Simulation summary

crystal; space group; case; functional; remark; binding energy to the dislocation (positive if they attract, charge -1) [eV]
silicon (Si); Fd-3m; Al substituting for Si at the 30° Shockley partial, Burgers vector 1/6⟨112⟩, line along ⟨110⟩, glide plane (111), core structure: glide set, with its core atoms paired along the line, one defect per 15.4 Å of line; HSE06 on r²SCAN geometries; the same calculation in r2SCAN missed its lab check; 0.35